DFT results

[DD-RSH-CAM] AlAs (aluminium arsenide), nitrogen interstitial defect (N_i) (remark: a lower state may be missing; this method missed its lab check): highest stable charge = 1 e, lowest stable charge = -3 e
[DD-RSH-CAM] GaN (gallium(III) nitride), substitutional mercury impurity at the gallium site (Hg_Ga) (remark: a charge may not be stable; this method missed its lab check): highest stable charge = 1 e, lowest stable charge = -1 e
[HSE06] γ-indium(II) selenide (R3m, no. 160), substitutional germanium impurity at the selenium site (Ge_Se), site 3a, first coordination shell 3 × In, average site–In distance 2.65 Å (remark: a further charge may be stable): highest stable charge = 0.00 e
[DD-RSH-CAM] GaSb (gallium(III) antimonide), substitutional hydrogen impurity at the antimony site (H_Sb) (remark: a charge may not be stable; a further charge may be stable): highest stable charge = 2 e
[DD-RSH-CAM] CuAu-ordered GaAlAs2 (P-4m2, no. 115), substitutional iridium impurity at the aluminum site (Ir_Al), ordered alloy: highest stable charge = 2 e
[r²SCAN+rVV10 with HSE06 band edges] molybdenite (molybdenum(IV) sulfide) (P63/mmc, no. 194), substitutional tin impurity at the molybdenum site (Sn_Mo): highest stable charge = 0.00 e, lowest stable charge = -2 e
[DD-RSH-CAM] zinc-blende InAs (F-43m), interstitial Ta (remark: a lower state may be missing; this method missed its lab check): highest stable charge = 4 e, lowest stable charge = 0.00 e
[HSE06] ferroelectric lithium metatantalate, substitutional magnesium impurity at the lithium site (Mg_Li) (remark: a further charge may be stable; this method missed its lab check): highest stable charge = 1 e, lowest stable charge = 0.00 e
[HSE06] α-aluminum oxide (R-3c), Bi at the Al position: highest stable charge = 2 e, lowest stable charge = -2 e
[r²SCAN with HSE06 band edges] zinc-blende CdS (F-43m), As on Cd's site (remark: a further charge may be stable; a charge may not be stable): highest stable charge = 3 e
[DD-RSH-CAM] InP (indium(III) phosphide), substitutional manganese impurity at the indium site (Mn_In) (remark: this method missed its lab check): highest stable charge = 0.00 e, lowest stable charge = -1 e
[DD-RSH-CAM] HfZrO4 (P-1), La on Zr's site, an ordered alloy (remark: a further charge may be stable; this method missed its lab check): highest stable charge = 1 e, lowest stable charge = -1 e